Computed values

MnRu2Bi (Fm-3m), on the lattice of MnRu2Sb; r²SCAN+rVV10; D(E) averaged from about 0.2 eV below to about 0.2 eV above E_F: 0.620 states/eV per atom; average Fermi velocity: 3.382 10⁵ m/s; spin polarisation of the electronic states near the Fermi level: 86.27 %; largest local spin magnetic moment μ_spin: 3.798 Bohr magnetons
IrGaS (Pmn21); PBEsol on HSE06 bands with spin–orbit coupling; direction-averaged μ_e at room temperature: 95.60 cm²/Vs; μ_p at room temperature (isotropic average): 242.6 cm²/Vs
Cu2GeTe3 (P31m); revTPSS (remark: doubtful: it includes the strain energy of another functional's geometry); formation energy from the elements: 0.06 eV/atom [experimental value: Cu2GeTe3 (phase not stated): formation enthalpy -92 kJ/mol (298 K, EMF)]
La2Pt2SbP (P3m1); HISS; calculated E_g: 0.00 eV
AgZn2Ga (R3m), +2.25% shear strain between [1-100] and [11-20]; GGA-PBEsol; lowest zone-centre optic mode frequency (negative when imaginary): 54.46 cm-1
SrCdO2 (Pnma); GGA-PBEsol; volume per atom: 14.8 Å³/atom
SrCa2Tl2As4 (C2/m); PET-OMat-S (machine-learned potential) (remark: without LO-TO splitting); top zone-centre optical mode: 188 cm-1
CaAuSb (Amm2); GGA-PBEsol; D(E) averaged from about 0.4 eV below to about 0.4 eV above E_F: 0.326 states/eV per atom; max. Γ phonon freq. (computed cell): 193.0 cm-1